formula; system; functional; remark; ΔEB(Ga 1s, initial state) with respect to the pristine-film Ga average [eV]; change in the atom's initial-state Ga 1s binding energy on introducing the defect [eV]
low-density a-InGaZnO4 model with ρ = 5.24 g·cm⁻³; "Ga atom (bonded to 4 O; 3.63 Å from the defect) at an O vacancy holding one H (charge +1; as H on metal; the missing O was bonded to 2 In, 1 Ga and 1 Zn; nearest metals Ga at 1.8 Å, Zn at 2.0 Å, In at 2.5 Å, In at 3.1 Å and In at 3.7 Å)"; DFT (r2SCAN); "not checked against measurements; a learned potential made the glass; without the cell's charged background, about 0.2 eV higher per unit of positive charge; with the core hole its sign may differ"; 0.18; 0.18